First-principles data

MgAu2Ga (P63/mmc, no. 194), (21-30) facet
functional: DFT-r2SCAN
workfunction: 4.34 eV